DFT results

* methylated amorphous SiO₂ with 2.8 Si-CH₃/nm² and 1.4 OH/nm² (model of SiOCH), RuO4 adsorbed on a full inhibitor layer of HCOOH (bound by HCOOH + OH* → CHO2* + H2O; 1.4 per nm²), 1.45 nm² cell, gas at 10 Pa: transition-state theory on rev-vdW-DF2//r²SCAN+rVV10 (remark: not checked against measurements; one patch of a glass that a learned potential made; the slab may have a lower form; with estimated vibrations) log10 θ_eq of the intact molecule at 250 °C, neglecting reactions -8.5